| crystal | symmetry | system | theory | result |
|---|---|---|---|---|
| cubic InP | F4̄3m | phosphorus on the indium site adjacent to phosphorus on the indium site (P_{In}–P_{In}), net charge -2 e | DFT (r2SCAN) | net Bader charge of one phosphorus atom located 1.5 Å from the centre of the defect -0.12 e; net Bader charge of one phosphorus atom located 1.7 Å from the centre of the defect -0.41 e; net Bader charge of one phosphorus atom located 1.8 Å from the centre of the defect -0.08 e; average Bader charge of 2 P atoms 2.7 Å from the defect center -0.58 e; net Bader charge of one phosphorus atom located 3.5 Å from the centre of the defect -0.59 e; net Bader charge of one indium atom located 3.7 Å from the centre of the defect 0.82 e |
| RhSi | Pnma | interstitial P, most stable site, P takes a site of Si and pushes that atom out, P next to 6 Rh and 2 Si, host Si displaced off the lattice sites | DFT (r2SCAN) | P Bader charge -0.10 e; volume of the P atom's Bader basin 13.5 Å^3 |